Calculated properties

PET-OMat-S (machine-learned potential) gives K₂RhO₂F [P-3m1, #164] a second-order elastic constant C44 of 42.27 GPa, a VRH Poisson's ratio of 0.260, a longitudinal wave velocity of the polycrystalline aggregate of 5.706 km/s, a shear sound speed (polycrystalline) of 3.248 km/s and a Debye temperature derived from elastic moduli of 441.5 K.
PET-OMAD-S (machine-learned potential) predicts that CaRhSi₃ [I4mm, #107] has a second-order elastic constant C44 of 44.80 GPa, a VRH Poisson's ratio of 0.348, a longitudinal wave velocity of the polycrystalline aggregate of 5.775 km/s, a shear sound speed (polycrystalline) of 2.786 km/s and a Debye temperature derived from elastic moduli of 363.7 K.
DFT (PBEsol) predicts that InAl₄P₄N [R3m, #160] has a second-order elastic constant C44 of 35.15 GPa, a VRH Poisson's ratio of 0.347, an empirical Vickers hardness estimate of 4.600 GPa, a longitudinal wave velocity of the polycrystalline aggregate of 6.456 km/s, a shear sound speed (polycrystalline) of 3.128 km/s and a Debye temperature derived from elastic moduli of 390.6 K.
MACE-MPA-0 (machine-learned potential) predicts that La2PdAgGe2 [P-6m2] has a second-order elastic constant C44 of 25.16 GPa, a VRH Poisson's ratio of 0.324, a longitudinal wave velocity of the polycrystalline aggregate of 3.691 km/s, a shear sound speed (polycrystalline) of 1.885 km/s and a Debye temperature derived from elastic moduli of 217.5 K.
PET-OMat-S+D3(BJ) (machine-learned potential) gives Mg₂SnSiN₄ [I-42m, #121] a second-order elastic constant C44 of 111.7 GPa, a VRH Poisson's ratio of 0.279, a longitudinal wave velocity of the polycrystalline aggregate of 7.770 km/s, a shear sound speed (polycrystalline) of 4.300 km/s and a Debye temperature derived from elastic moduli of 621.2 K.
MACE-MPA-0 (machine-learned potential) predicts that NaScTiPbO₆ [R3, #146] has a second-order elastic constant C44 of 51.15 GPa, an ω_max(Γ) of the simulation cell of 661.6 cm^-1, an excess enthalpy over a mechanical mixture of R3 NaScPb₂O₆ and R3 NaScTi₂O₆ of 7.662 meV/atom, a VRH Poisson's ratio of 0.305, a longitudinal wave velocity of the polycrystalline aggregate of 6.053 km/s and a shear sound speed (polycrystalline) of 3.205 km/s.
PET-OMat-S (machine-learned potential) gives NaAlSnSe₄ [I-4, #82] a second-order elastic constant C44 of 13.50 GPa, a VRH Poisson's ratio of 0.277, a longitudinal wave velocity of the polycrystalline aggregate of 2.860 km/s, a shear sound speed (polycrystalline) of 1.588 km/s and a Debye temperature derived from elastic moduli of 167.7 K.
MACE-MPA-0 (machine-learned potential) gives SrCdO₂ [P3₁21, #152] a second-order elastic constant C44 of 13.88 GPa, a VRH Poisson's ratio of 0.397, a longitudinal wave velocity of the polycrystalline aggregate of 4.304 km/s, a shear sound speed (polycrystalline) of 1.781 km/s and a Debye temperature derived from elastic moduli of 225.9 K.
Stillinger-Weber (force field) predicts that Zn6SeTe5 [R3] has a second-order elastic constant C44 of 21.39 GPa, a VRH Poisson's ratio of 0.327, a longitudinal wave velocity of the polycrystalline aggregate of 4.042 km/s, a shear sound speed (polycrystalline) of 2.050 km/s and a Debye temperature derived from elastic moduli of 227.1 K.
MACE-MPA-0 (machine-learned potential) gives RuCo₈ [I4/mmm, #139] a second-order elastic constant C44 of 141.6 GPa, a VRH Poisson's ratio of 0.276, a longitudinal wave velocity of the polycrystalline aggregate of 6.061 km/s, a shear sound speed (polycrystalline) of 3.374 km/s and a Debye temperature derived from elastic moduli of 498.3 K.
PET-OMAD-S (machine-learned potential) predicts that Hf₂N [R-3m, #166] has a second-order elastic constant C44 of 51.42 GPa, a VRH Poisson's ratio of 0.327, a longitudinal wave velocity of the polycrystalline aggregate of 4.437 km/s, a shear sound speed (polycrystalline) of 2.250 km/s and a Debye temperature derived from elastic moduli of 303.7 K.
GFN1-xTB (tight binding) gives ordered AlP₀.₇₅As₀.₂₅ [P-4m2, #115] a second-order elastic constant C44 of 46.31 GPa, a VRH Poisson's ratio of 0.282, an empirical Vickers hardness estimate of 5.355 GPa, a longitudinal wave velocity of the polycrystalline aggregate of 6.617 km/s, a shear sound speed (polycrystalline) of 3.647 km/s and a Debye temperature derived from elastic moduli of 435.4 K.
SevenNet-l3i5 (machine-learned potential) predicts that Sr₂CaGaN₃ [P4/mmm, #123] has a second-order elastic constant C44 of 34.02 GPa, a VRH Poisson's ratio of 0.307, a longitudinal wave velocity of the polycrystalline aggregate of 4.864 km/s, a shear sound speed (polycrystalline) of 2.567 km/s and a Debye temperature derived from elastic moduli of 321.0 K.
PET-MAD-S 1.6 (machine-learned potential) gives Zr₅Ag [P4/mmm, #123] a second-order elastic constant C44 of 52.88 GPa, a VRH Poisson's ratio of 0.351, a longitudinal wave velocity of the polycrystalline aggregate of 4.077 km/s, a shear sound speed (polycrystalline) of 1.952 km/s and a Debye temperature derived from elastic moduli of 231.6 K.
rVV10 predicts that SnGeBi2Se5 [R3m] has a second-order elastic constant C44 of 7.62 GPa and a VRH Poisson's ratio of 0.341.
EAM (force field) predicts that TiCu₂ [P6/mmm, #191] has a second-order elastic constant C44 of 24.54 GPa, a VRH Poisson's ratio of 0.316, a longitudinal wave velocity of the polycrystalline aggregate of 4.830 km/s, a shear sound speed (polycrystalline) of 2.504 km/s and a Debye temperature derived from elastic moduli of 346.0 K.
PET-OMAD-S (machine-learned potential) gives Os₂B₃ [P6₃/mmc, #194] a second-order elastic constant C44 of 208.4 GPa, a VRH Poisson's ratio of 0.257, a longitudinal wave velocity of the polycrystalline aggregate of 6.355 km/s, a shear sound speed (polycrystalline) of 3.636 km/s and a Debye temperature derived from elastic moduli of 568.6 K.
PET-OMAD-S (machine-learned potential) gives Lu₄SnC₂Sb [P-6m2, #187] a second-order elastic constant C44 of 51.71 GPa, a VRH Poisson's ratio of 0.243, a longitudinal wave velocity of the polycrystalline aggregate of 3.884 km/s, a shear sound speed (polycrystalline) of 2.263 km/s and a Debye temperature derived from elastic moduli of 277.1 K.
SevenNet-l3i5 (machine-learned potential) gives NbRhNi2 [P4/mmm] a second-order elastic constant C44 of 84.29 GPa, a VRH Poisson's ratio of 0.379, a longitudinal wave velocity of the polycrystalline aggregate of 5.661 km/s, a shear sound speed (polycrystalline) of 2.501 km/s and a Debye temperature derived from elastic moduli of 353.3 K.
DFT (PBEsol) gives Fr₂TlInCl₆ [Fm-3m, #225] a second-order elastic constant C44 of 3.95 GPa, a VRH Poisson's ratio of 0.341, a longitudinal wave velocity of the polycrystalline aggregate of 2.559 km/s, a shear sound speed (polycrystalline) of 1.256 km/s and a Debye temperature derived from elastic moduli of 130.6 K.
HISS predicts that Y₂CuIn [Fm-3m, #225] has a second-order elastic constant C44 of 46.62 GPa, a VRH Poisson's ratio of 0.253, a longitudinal wave velocity of the polycrystalline aggregate of 4.436 km/s, a shear sound speed (polycrystalline) of 2.551 km/s and a Debye temperature derived from elastic moduli of 290.8 K.
MACE-MPA-0 (machine-learned potential) predicts that Mn₄Co₃Ni [P4/mmm, #123] has a second-order elastic constant C44 of 134.6 GPa, a VRH Poisson's ratio of 0.268, a longitudinal wave velocity of the polycrystalline aggregate of 6.141 km/s, a shear sound speed (polycrystalline) of 3.456 km/s and a Debye temperature derived from elastic moduli of 498.9 K.
MACE-MPA-0 (machine-learned potential) gives MnAg₃S₄ [I-42m, #121] a second-order elastic constant C44 of 14.30 GPa, a VRH Poisson's ratio of 0.408, a longitudinal wave velocity of the polycrystalline aggregate of 3.865 km/s, a shear sound speed (polycrystalline) of 1.525 km/s and a Debye temperature derived from elastic moduli of 182.3 K.
PET-OMat-S (machine-learned potential) gives PdInBi [P6₃mc, #186] a second-order elastic constant C44 of 17.77 GPa, a VRH Poisson's ratio of 0.366, a longitudinal wave velocity of the polycrystalline aggregate of 2.885 km/s, a shear sound speed (polycrystalline) of 1.327 km/s and a Debye temperature derived from elastic moduli of 151.7 K.